Simulation summary

With PET-OMAD-S (machine-learned potential), we obtain for the (100) face of Ta2Nb4CN5 (No. 12) (t_film = 11.3 Å) a surface energy of 2.28 J/m2. With SOGGA, we obtain for the (100) face of Mg4ScSe5 (No. 139) (t_film = 7.7 Å) (remark: doubtful: it includes the strain energy of another functional's geometry) a surface energy of 0.86 J/m2. With PET-OMat-S (machine-learned potential), we obtain for the (010) face of ScNiGa2 (No. 63) (t_film = 4.7 Å) a surface energy of 1.20 J/m2. With DFT (LDA), we obtain for the (110) face of Ca3Pd2Ag (No. 123) (t_film = 7.5 Å) (remark: doubtful: it includes the strain energy of another functional's geometry) a surface energy of 0.86 J/m2. Calculations on the (11-20) face of Cu6InSn (No. 187) (t_film = 10.9 Å) with DFT-PBEsol yield a surface energy of 1.24 J/m2. Calculations on the (11-20) surface of MgTi2C (R3m) (9.2 Å film) with DFT-PBEsol yield a surface energy of 2.19 J/m2. Calculations on the (111) face of samarium dihydride (SmH2) (No. 225) (t_film = 9.4 Å) with MACE-MPA-0 (machine-learned potential) yield a surface energy of 0.82 J/m2. With r2SCAN+rVV10, we obtain for the (001) face of RhSnTe (No. 14) (t_film = 12.0 Å) a surface energy of 1.04 J/m2. Calculations on the (11-20) face of Sc2PBi (No. 160) (t_film = 3.7 Å) with DFT-PBEsol yield a surface energy of 1.00 J/m2. With PET-OMat-S (machine-learned potential), we obtain for the (10-10) surface of MgLaAg2 (P63/mmc) (8.3 Å film) a surface energy of 0.92 J/m2. With PET-OMAD-S (machine-learned potential), we obtain for the (001) face of SnZnO2 (No. 2) (t_film = 13.3 Å) a surface energy of 0.31 J/m2. Calculations on the (0001) face of Pt6Ga8Ge (No. 148) (t_film = 10.5 Å) with DFT-PBEsol yield a surface energy of 1.23 J/m2. Calculations on the (010) face of Sr2FeTaO6 (No. 14) (t_film = 5.6 Å) with hybrid DFT (HSE06) (remark: not the ground state) yield a surface energy of 1.00 J/m2. Calculations on the (100) face of Rh2PdSn (No. 139) (t_film = 8.1 Å) with mBEEF (remark: doubtful: it includes the strain energy of another functional's geometry) yield a surface energy of 1.56 J/m2. Calculations on the (11-20) surface of Be2Hf (P6/mmm) (3.8 Å film) with DFT-PBEsol yield a surface energy of 2.58 J/m2. With DFT (r2SCAN), we obtain for the (111) surface of NbW (Fd-3m) (18.5 Å film) a surface energy of 3.08 J/m2.